{"formula": "the aqueous cleavage of the Si-H bond of SiH(SiH3)(OH)-H (a cluster model of silicon) by water", "case": "3 further explicit waters, in pure water, associative path", "xc": "LC-ωPBE-D3(BJ)/SMD//B3LYP-D4", "remark": "this method missed its lab check; in ωB97M-V/SMD it lies below a neighboring minimum, so is no barrier from that side", "Gibbs free energy of the first transition state (Si-O bond formation and 2 H transfers) relative to the separated reactants at 25 °C [kJ/mol]": 88.6}
{"formula": "reaction Ru(CH2CHCHCH2)(PhEt)* → Ru(cyclo[C(CH2CH2)CHCHCHCHCH])(CH2CHCHCH2)* + H* on Ru(10-15) precovered with 11.8 H per nm²", "case": "1.69 nm² cell, PhEt: ethylbenzene", "xc": "harmonic transition-state theory on optB88-vdW//rev-vdW-DF2", "remark": "the same calculation in rev-vdW-DF2 missed its lab check on clean surfaces' barriers; an adsorbate's ring lies on the surface, and has nearly left its metal; may be too fast, as any rise to the separated fragments isn't counted", "log10(kf/s⁻¹) at 200 °C": 0.2, "log10(kf/s⁻¹) at 300 °C": 2.2, "log10(kf/s⁻¹) at 400 °C": 3.7}
{"formula": "bare Ge(100), with buckled dimers (p(2×2))", "case": "band of the antisymmetric C-H stretch of CH3 bonded to N (the lower in wavenumber of 2 such; one mode per cell) at the reacting site after the step Hf(NEtMe)4 → Hf(NEtMe)3* + NEtMe*, 1.3 nm² cell", "xc": "r2SCAN+rVV10", "remark": "the product may have lower forms", "⟨d⟩ of the stretching bonds [Å]": 1.101, "Cartesian force constant of the bonded pair projected onto the bond axis [eV/Å²]": 27.4, "weight of the assigned motion in the band [%]": 78}
{"formula": "Zr-doped wurtzite ZnO with Zr on 4.17% of cation sites and charge-compensating vacancies on 4.17% of cation sites", "case": "relaxed lattice parameters and positions (zero stress), one Zn₄₄Zr₂O₄₈ SQS, no configurational averaging", "xc": "r2SCAN+rVV10", "effective coordination of Zn atoms": 4.0, "average length of bonds to Zn [Å]": 1.965, "effective coordination of Zr atoms": 4.0, "average length of bonds to Zr [Å]": 1.987, "effective coordination of O atoms": 3.8, "average length of bonds to O [Å]": 1.967}
{"formula": "CuI* dissociation step to Cu* + I* on θ-phase CuAl₂(001), Al termination, 6.2 C₂H₅ per nm² precoverage", "case": "periodic surface cell of 1.46 square nanometres", "xc": "optB88-vdW//rev-vdW-DF2", "remark": "the same calculation in rev-vdW-DF2 missed its lab check on clean surfaces' barriers; the layer has a lower arrangement that the search missed; the barrier may be too high, as the path starts above the reactants' lowest state; the saddle has no imaginary mode on a rigid slab; the surface itself rearranges", "ETS relative to the gas-phase reactant [eV]": -1.86, "ΔΔE_TS (covered − clean, each vs. gas phase) [eV]": 1.04}
{"formula": "CH2OH adsorbed on Mo(321) precovered with 1.8 acac per nm²", "case": "1.67 nm² cell, acac: acetylacetonate", "xc": "RPBE//rev-vdW-DF2", "remark": "the same calculation in rev-vdW-DF2 missed its lab check on clean surfaces; the layer has a lower arrangement that the search missed", "energy of formation from CH₄(g), H₂O(g) and H₂(g) [eV]": 1.16}
{"formula": "cubic nickel monoaluminide", "sg": "Pm3̄m", "case": "random distribution of F on the Ni sublattice, concentration 6% on the nickel sublattice, 2.8 per 100 sites overall", "xc": "DFT-PBEsol", "remark": "many defects may have changed form on relaxing", "typical nearest-neighbor distance d(F–F) [Å]": 4.97, "typical distance d(F–Ni) to the closest Ni atom [Å]": 2.62, "typical distance d(F–Al) to the closest Al atom [Å]": 1.95, "typical nearest-neighbor distance d(Ni–Ni) [Å]": 2.81, "typical distance d(Ni–Al) to the closest Al atom [Å]": 2.45, "typical nearest-neighbor distance d(Al–Al) [Å]": 2.83}
{"formula": "trigonal Cu₂Al₃", "sg": "P3̄m1", "case": "freestanding [0001]-oriented nanowire, 1.22 nm in diameter,, 40 atoms per unit cell, composition Al₂₄Cu₁₆", "xc": "RPBE on rescaled r2SCAN geometries", "remark": "not checked against measurements", "energy ΔE above the bulk crystalline phase (T = 0 K) [eV per atom]": 0.311, "effective surface energy γ_eff at 0 K (excess energy per nominal area) [J/m^2]": 1.01}